Calculated properties

compound & symmetry & method & result \\
\hline
orthorhombic nickel gallium phosphide Ni5GaP2 & Immm & r2SCAN & interband ε2 (0.5 eV) 82; interband ε2 (0.75 eV) 53; interband ε2 (1 eV) 37; interband ε2 (1.25 eV) 31; interband ε2 (1.5 eV) 22; interband ε2 (2 eV) 12 \\
tetragonal intermetallic PtCu15Zn4 & P4/mmm & r2SCAN & interband ε2 (3 eV) 6.8; interband ε2 (5 eV) 6.3 \\
CaPd6Au2 & P42/mnm & r2SCAN & interband ε2 (0.5 eV) 84; interband ε2 (0.75 eV) 45; interband ε2 (1 eV) 35; interband ε2 (1.25 eV) 26; interband ε2 (1.5 eV) 22; interband ε2 (2 eV) 16 \\
monoclinic intermetallic Y3CuZn3 & C2/m & r2SCAN & interband ε2 (0.5 eV) 97; interband ε2 (0.75 eV) 59; interband ε2 (1 eV) 43; interband ε2 (1.25 eV) 30; interband ε2 (1.5 eV) 23; interband ε2 (2 eV) 15 \\
tetragonal intermetallic Pd2CuAl & I4/mmm & r2SCAN & interband ε2 (0.5 eV) 18; interband ε2 (0.75 eV) 14; interband ε2 (1 eV) 14; interband ε2 (1.25 eV) 13; interband ε2 (1.5 eV) 13; interband ε2 (2 eV) 14 \\
orthorhombic nickel arsenide Ni2As & Cmc21 & r2SCAN & interband ε2 (0.5 eV) 64; interband ε2 (0.75 eV) 46; interband ε2 (1 eV) 43; interband ε2 (1.25 eV) 41; interband ε2 (1.5 eV) 31; interband ε2 (2 eV) 22 \\
Heusler Pd2ZrAl & - & r2SCAN & interband ε2 (0.5 eV) 40; interband ε2 (0.75 eV) 49; interband ε2 (1 eV) 33; interband ε2 (1.25 eV) 17; interband ε2 (1.5 eV) 11; interband ε2 (2 eV) 9.2 \\
KGaSb & Pmmn & r2SCAN+rVV10 & interband ε2 (3 eV) 7.2; interband ε2 (5 eV) 7.8 \\
monoclinic ordered RhSn0.25Si0.75 & Pm & r2SCAN & interband ε2 (0.5 eV) 23; interband ε2 (0.75 eV) 11; interband ε2 (1 eV) 7.7; interband ε2 (1.25 eV) 9.5; interband ε2 (1.5 eV) 10; interband ε2 (2 eV) 18 \\
Y6ZnSi2 & Immm & r2SCAN & interband ε2 (0.5 eV) 46; interband ε2 (0.75 eV) 44; interband ε2 (1 eV) 29; interband ε2 (1.25 eV) 25; interband ε2 (1.5 eV) 20; interband ε2 (2 eV) 16 \\
orthorhombic intermetallic LaAuGaAl2 & Imm2 & r2SCAN & interband ε2 (0.5 eV) 25; interband ε2 (0.75 eV) 45; interband ε2 (1 eV) 38; interband ε2 (1.25 eV) 33; interband ε2 (1.5 eV) 32; interband ε2 (2 eV) 24 \\
hexagonal nickel beryllium silicide Ni2Be4Si & P63mc & r2SCAN & interband ε2 (0.5 eV) 13; interband ε2 (0.75 eV) 25; interband ε2 (1 eV) 35; interband ε2 (1.25 eV) 33; interband ε2 (1.5 eV) 30; interband ε2 (2 eV) 28 \\